r²SCAN gives V substituting for Nb in Cs2NaNbOF5 in I4mm (1 in 4) (remark: doubtful: the run may have ended in a false, metastable or unconverged electronic or spin state) a degree of spin polarisation around E_F of 61.93 % and a total spin magnetic moment of the cell of 2.006 Bohr magnetons.

GGA-PBEsol predicts that Co_Cu in La₅CuBi₃ in P6₃/mcm, hexagonal (1 in 4) has a degree of spin polarisation around E_F of 0.13 % and a largest local magnetic moment (spin contribution) of 0.042 Bohr magnetons.

r²SCAN gives TiGaF₆ in R3̄, rhombohedral a degree of spin polarisation around E_F of 100 % and a largest local magnetic moment (spin contribution) of 0.791 Bohr magnetons.

GGA-PBEsol predicts that PrAgSb₂(101) in P4/nmm, tetragonal (4.0 Å film) has a degree of spin polarisation around E_F of 82.15 % and a largest local magnetic moment (spin contribution) of 2.248 Bohr magnetons.

r²SCAN gives a (001)-oriented film of Co₃PtNi₂ (about 10 Å thick, with Cu for the outermost Co) (remark: doubtful) a degree of spin polarisation around E_F of -66.30 %.

WC predicts that Co₃Ag(112̄0) in P6̄m2, hexagonal (5.2 Å film) (remark: doubtful) has a degree of spin polarisation around E_F of -72.72 %.

r²SCAN gives FeCo₄Ni(112̄0) in P3m1, trigonal (7.4 Å film) (remark: doubtful: the cells may differ in a second way, such as a distortion that only some of them made, so their differences needn't come from the stated change) a degree of spin polarisation around E_F of -65.39 %.

LDA predicts that FeCo₃Pd₂(112̄0) in P3m1, trigonal (3.9 Å film) (remark: doubtful) has a degree of spin polarisation around E_F of -71.91 %.

GGA-PBEsol predicts that the (100) surface of ErRu2Si2 in I4/mmm (8.3 Å film) has a degree of spin polarisation around E_F of -67.87 % and a largest local magnetic moment (spin contribution) of 2.592 Bohr magnetons.

r2SCAN+rVV10 gives Al_Fe in cubic perovskite SrFeO₃ (1 in 8) (remark: doubtful) a degree of spin polarisation around E_F of 14.68 %.

r²SCAN gives Co₃Zn(112̄0) in P6̄m2, hexagonal (5.0 Å film) (remark: doubtful) a degree of spin polarisation around E_F of -45.86 %.

rVV10 predicts that ZrTa2MoS8 in Pmm2 has a degree of spin polarisation around E_F of 11.19 %, a Voigt–Reuss–Hill shear modulus of 23.88 GPa, a Hill Young's modulus E_H of 61.95 GPa, a largest local magnetic moment (spin contribution) of 0.302 Bohr magnetons and a Poisson's ratio (Voigt–Reuss–Hill average) of 0.297.